a-In–Ga–Zn–O with cation ratio In:Ga:Zn = 1:1:2, no defects by r²SCAN (remark: such values missed their lab check, which had only other elements; a learned potential made the glass) => mean absolute ¹¹⁵In quadrupolar coupling constant C_Q averaged over 6 quenched samples 208 MHz, mean absolute ¹¹⁵In quadrupolar coupling constant C_Q (minimum of 6 quenched samples) 199 MHz, ¹¹⁵In ⟨abs(C_Q)⟩ (max over 6 quenched cells) 224 MHz, scatter (1σ) of the mean size of the quadrupole coupling C_Q of ¹¹⁵In (over 6 quenched samples) 11 MHz
a-In–Ga–Zn–O with cation ratio In:Ga:Zn = 2:2:1, 28 In atoms, sample 6, generated by quenching, no defect introduced by LAK on r2SCAN geometries (remark: such values missed their lab check, which had only other elements; a learned potential made the glass) => mean absolute C_Q(¹¹⁵In) (all sites) 216 MHz, site-averaged magnitude of the ¹¹⁵In NMR quadrupolar coupling C_Q (18 sites with 5 O in the first coordination shell) 208 MHz, site-averaged magnitude of the ¹¹⁵In NMR quadrupolar coupling C_Q (9 sites with 6 O in the first coordination shell) 230 MHz
amorphous In-Zn oxide (In:Zn = 1:1), defect-free by r2SCAN with semicore states (remark: such values missed their lab check, which had only other elements; a learned potential made the glass) => mean absolute ¹¹⁵In quadrupolar coupling constant C_Q averaged over 4 quenched samples 218 MHz, mean absolute ¹¹⁵In quadrupolar coupling constant C_Q (minimum of 4 quenched samples) 212 MHz, ¹¹⁵In ⟨abs(C_Q)⟩ (max over 4 quenched cells) 223 MHz, scatter (1σ) of the mean size of the quadrupole coupling C_Q of ¹¹⁵In (over 4 quenched samples) 5 MHz
a-In–Ga–Zn–O with cation ratio In:Ga:Zn = 1:1:4, 12 In atoms, sample 1, generated by quenching, no defect introduced by LAK on r2SCAN geometries (remark: such values missed their lab check, which had only other elements; a learned potential made the glass) => mean absolute C_Q(¹¹⁵In) (all sites) 193 MHz, site-averaged magnitude of the ¹¹⁵In NMR quadrupolar coupling C_Q (9 sites with 5 O in the first coordination shell) 200 MHz
amorphous InGaZnO4 of low density (5.24 g/cm³), 24 In atoms, defect-free, quenched sample 5 by r²SCAN (remark: such values missed their lab check, which had only other elements; a learned potential made the glass) => mean absolute C_Q(¹¹⁵In) (all sites) 218 MHz, site-averaged magnitude of the ¹¹⁵In NMR quadrupolar coupling C_Q (17 sites with 5 O in the first coordination shell) 208 MHz, site-averaged magnitude of the ¹¹⁵In NMR quadrupolar coupling C_Q (6 sites with 6 O in the first coordination shell) 232 MHz
amorphous ternary oxide containing indium and gallium in a mole ratio of 1 to 2, 24 In atoms, sample 2, generated by quenching, no defect introduced by HSE06 on r2SCAN geometries (remark: such values missed their lab check, which had only other elements; a learned potential made the glass) => mean absolute C_Q(¹¹⁵In) (all sites) 226 MHz, site-averaged magnitude of the ¹¹⁵In NMR quadrupolar coupling C_Q (14 sites with 5 O in the first coordination shell) 247 MHz, site-averaged magnitude of the ¹¹⁵In NMR quadrupolar coupling C_Q (10 sites with 6 O in the first coordination shell) 196 MHz
a-In–Ga–Zn–O with cation ratio In:Ga:Zn = 3:1:2, 36 In atoms, sample 7, generated by quenching, no defect introduced by r2SCAN with semicore states (remark: such values missed their lab check, which had only other elements; a learned potential made the glass) => mean absolute C_Q(¹¹⁵In) (all sites) 232 MHz, site-averaged magnitude of the ¹¹⁵In NMR quadrupolar coupling C_Q (13 sites with 5 O in the first coordination shell) 238 MHz, site-averaged magnitude of the ¹¹⁵In NMR quadrupolar coupling C_Q (22 sites with 6 O in the first coordination shell) 226 MHz
amorphous ternary oxide containing indium and zinc in a mole ratio of 1 to 3, 18 In atoms, sample 2, generated by quenching, no defect introduced by LAK on r2SCAN geometries (remark: such values missed their lab check, which had only other elements; a learned potential made the glass) => mean absolute C_Q(¹¹⁵In) (all sites) 189 MHz, site-averaged magnitude of the ¹¹⁵In NMR quadrupolar coupling C_Q (10 sites with 5 O in the first coordination shell) 211 MHz, site-averaged magnitude of the ¹¹⁵In NMR quadrupolar coupling C_Q (8 sites with 6 O in the first coordination shell) 162 MHz
a-In–Ga–Zn–O with cation ratio In:Ga:Zn = 5:1:6, no defects by r2SCAN with semicore states (remark: such values missed their lab check, which had only other elements; a learned potential made the glass) => mean absolute ¹¹⁵In quadrupolar coupling constant C_Q averaged over 4 quenched samples 217 MHz, mean absolute ¹¹⁵In quadrupolar coupling constant C_Q (minimum of 4 quenched samples) 199 MHz, ¹¹⁵In ⟨abs(C_Q)⟩ (max over 4 quenched cells) 240 MHz, scatter (1σ) of the mean size of the quadrupole coupling C_Q of ¹¹⁵In (over 4 quenched samples) 19 MHz
a-In–Ga–Zn–O with cation ratio In:Ga:Zn = 4:2:3, 32 In atoms, sample 1, generated by quenching, no defect introduced by LAK on r2SCAN geometries (remark: such values missed their lab check, which had only other elements; a learned potential made the glass) => mean absolute C_Q(¹¹⁵In) (all sites) 193 MHz, site-averaged magnitude of the ¹¹⁵In NMR quadrupolar coupling C_Q (14 sites with 5 O in the first coordination shell) 195 MHz, site-averaged magnitude of the ¹¹⁵In NMR quadrupolar coupling C_Q (17 sites with 6 O in the first coordination shell) 181 MHz
a-In–Ga–Zn–O with cation ratio In:Ga:Zn = 1:2:1, 18 In atoms, sample 2, generated by quenching, no defect introduced by LAK on r2SCAN geometries (remark: such values missed their lab check, which had only other elements; a learned potential made the glass) => mean absolute C_Q(¹¹⁵In) (all sites) 214 MHz, site-averaged magnitude of the ¹¹⁵In NMR quadrupolar coupling C_Q (10 sites with 5 O in the first coordination shell) 223 MHz, site-averaged magnitude of the ¹¹⁵In NMR quadrupolar coupling C_Q (6 sites with 6 O in the first coordination shell) 184 MHz
a-In–Ga–Zn–O with cation ratio In:Ga:Zn = 1:3:6, no defects by HSE06 on r2SCAN geometries (remark: such values missed their lab check, which had only other elements; a learned potential made the glass) => mean absolute ¹¹⁵In quadrupolar coupling constant C_Q averaged over 4 quenched samples 230 MHz, mean absolute ¹¹⁵In quadrupolar coupling constant C_Q (minimum of 4 quenched samples) 193 MHz, ¹¹⁵In ⟨abs(C_Q)⟩ (max over 4 quenched cells) 278 MHz, scatter (1σ) of the mean size of the quadrupole coupling C_Q of ¹¹⁵In (over 4 quenched samples) 41 MHz